First-principles data

crystal, space group, system, method, remark, result, lab value
Ba₂Cu₃S₅, "Cmmm, #65", +1% (001) biaxial strain, hybrid DFT (HSE06), -, average volume per atom 25 Å³/atom, -
Mo₃CuAl₄, "P4/mmm, #123", -, hybrid DFT (HSE06), doubtful: it includes the strain energy of another functional's geometry, formation energy from the elements -0.1 eV/atom, -
NaMg₃ZnPAs₂, "Pmm2, #25", -, vdW-DF3-opt1, -, average volume per atom 22 Å³/atom, -
wurtzite GaP, -, -, DFT (r2SCAN), -, static dielectric constant 11, "GaP (cubic, F-43m): static permittivity 11.1"